{"compound": "amorphous SiO2 with 4.1 OH per nm²", "system": "reaction [C2H3O2]* + Mo(CO)6 → [C2H3O2]Mo(CO)5* + CO at a full inhibitor layer of acetic acid (bound by AcOH + OH* → C2H3O2* + H2O; 3.4 per nm²), 1.45 nm² cell, gas at 10 Pa", "method": "transition-state theory on rev-vdW-DF2//r²SCAN+rVV10", "remark": "not checked against measurements; from a constrained structure, not a true saddle; one patch of a glass that a learned potential made; the slab has a lower form; with estimated vibrations", "base-10 logarithm of the per-site net rate in s⁻¹ at 150 °C, assuming no competing reactions": -10.9, "base-10 logarithm of the per-site net rate in s⁻¹ at 250 °C, assuming no competing reactions": -8.9, "base-10 logarithm of the per-site net rate in s⁻¹ at 350 °C, assuming no competing reactions": -7.4}
{"compound": "amorphous Al2O3 with 7.2 OH per nm²", "system": "reaction MoCl5 → MoCl4* + Cl* at a full inhibitor layer of (dimethylamino)dimethyl(octyl)silane (bound by SiMe2(nOct)(NMe2) + H* → SiC10H23* + C2H7N; 2.7 per nm²), less one molecule per cell,, 1.11 nm² cell, gas at 10 Pa", "method": "transition-state theory on rev-vdW-DF2//r²SCAN+rVV10", "remark": "not checked against measurements; energies may be too low, as the slab itself rearranged; from a constrained structure, not a true saddle; in the adsorbed product the ligand only bridges to the surface; one patch of a glass that a learned potential made; the product can fall back, so it assumes a further step that takes 1 s; the slab has a lower form; the top may be a constrained point on the way into the layer; with estimated vibrations", "base-10 logarithm of the per-site net rate in s⁻¹ at 250 °C, assuming no competing reactions": -7.9, "base-10 logarithm of the per-site net rate in s⁻¹ at 400 °C, assuming no competing reactions": -9.2, "base-10 logarithm of the per-site net rate in s⁻¹ at 550 °C, assuming no competing reactions": -10.1}
{"compound": "NH2/NH-terminated amorphous Si3N4 (4.3 NH2/nm², 4.3 NH/nm²)", "system": "reaction N-H* + SiHCl3 → N-SiCl3* + H2, surface cell area 1.16 nm², p = 10 Pa", "method": "transition-state theory on optB88-vdW//r²SCAN+rVV10", "remark": "r2SCAN+rVV10 missed its lab check on sticking probabilities; includes a surface proton's move; its edge-sharing tetrahedra may be unusually reactive; one patch of a glass that a learned potential made; other bonds change too; the slab has a lower form; with estimated vibrations", "base-10 logarithm of the per-site net rate in s⁻¹ at 150 °C, assuming no competing reactions": -1.6, "base-10 logarithm of the per-site net rate in s⁻¹ at 250 °C, assuming no competing reactions": -1.5, "base-10 logarithm of the per-site net rate in s⁻¹ at 350 °C, assuming no competing reactions": -1.5, "base-10 logarithm of the per-site net rate in s⁻¹ at 450 °C, assuming no competing reactions": -1.4}
{"compound": "bare W(110) surface", "system": "reaction [C4H10O3P]H* + HfCl4 → [C4H10O3P]HfCl3* + HCl at a full inhibitor layer of butylphosphonic acid (bound by BuPO3H2 → PC4H10O3* + ½ H2; 5.4 per nm²), surface cell area 1.48 nm², p = 10 Pa", "method": "transition-state theory on rev-vdW-DF2//r²SCAN+rVV10", "remark": "not checked against measurements; from a constrained structure, not a true saddle; the final products' energy is unknown; with estimated vibrations", "base-10 logarithm of the per-site net rate in s⁻¹ at 150 °C, assuming no competing reactions": -36.3, "base-10 logarithm of the per-site net rate in s⁻¹ at 250 °C, assuming no competing reactions": -29.5, "base-10 logarithm of the per-site net rate in s⁻¹ at 350 °C, assuming no competing reactions": -24.9}
{"compound": "bare Ru(0001)", "system": "reaction OctSH → C8H17S* + H* (by C-H scission; OctSH = 1-octanethiol), 1.57 nm² cell, gas at 10 Pa", "method": "transition-state theory on rev-vdW-DF2//r²SCAN+rVV10", "remark": "this method missed its lab check on sticking probabilities; assumes that the H is carried off; crowded by its periodic images; with estimated vibrations", "base-10 logarithm of the per-site net rate in s⁻¹ at 150 °C, assuming no competing reactions": 4.2, "base-10 logarithm of the per-site net rate in s⁻¹ at 250 °C, assuming no competing reactions": 4.3, "base-10 logarithm of the per-site net rate in s⁻¹ at 350 °C, assuming no competing reactions": 4.2, "base-10 logarithm of the per-site net rate in s⁻¹ at 450 °C, assuming no competing reactions": 4.2}
{"compound": "amorphous HfO2 with 6.7 OH per nm²", "system": "reaction O-H* + Hf(MeCp)2Me(OMe) → O-Hf(MeCp)2(OMe)* + CH4 (Hf(MeCp)2Me(OMe) = methoxo(methyl)bis(methylcyclopentadienyl)hafnium) at a full inhibitor layer of bis(dimethylamino)dimethylsilane (bound by SiMe2(NMe2)2 + H* → SiC4H12N* + C2H7N; 1.7 per nm²), less one molecule per cell,, 1.19 nm² cell, gas at 10 Pa", "method": "transition-state theory on HSE06-D3(BJ)//r²SCAN+rVV10", "remark": "not checked against measurements; a spectator ligand has slipped on or left its metal; one patch of a glass that a learned potential made; with estimated vibrations", "base-10 logarithm of the per-site net rate in s⁻¹ at 150 °C, assuming no competing reactions": -9.3, "base-10 logarithm of the per-site net rate in s⁻¹ at 250 °C, assuming no competing reactions": -5.8, "base-10 logarithm of the per-site net rate in s⁻¹ at 350 °C, assuming no competing reactions": -5.2}
{"compound": "bare Mo(110) surface", "system": "reaction Mo(CO)6 → Mo(CO)6* (between the inhibitors) at a full inhibitor layer of 2,2,6,6-tetramethyl-3,5-heptanedione (enol) (bound by Hthd → C11H19O2* + ½ H2; 1.3 per nm²), surface cell area 1.54 nm², p = 10 Pa", "method": "transition-state theory on optB88-vdW//r²SCAN+rVV10", "remark": "not checked against measurements; from a constrained structure, not a true saddle; the top may be a constrained point on the way into the layer; with estimated vibrations", "base-10 logarithm of the per-site net rate in s⁻¹ at 150 °C, assuming no competing reactions": 3.5, "base-10 logarithm of the per-site net rate in s⁻¹ at 250 °C, assuming no competing reactions": 2.5, "base-10 logarithm of the per-site net rate in s⁻¹ at 350 °C, assuming no competing reactions": 1.9}